Computed values

| Crystal | Space group | Method | Remark | Formation energy from the elements [eV/atom] |
|---|---|---|---|---|
| SrPbBaBN$_{3}$ | I4/mmm | PET-MAD-S 1.6 (machine-learned potential) | - | -0.71 |
| SrYAu$_{2}$Zn$_{2}$ | P-3m1 | vdW-DF2 | doubtful: it includes the strain energy of another functional's geometry | -0.69 |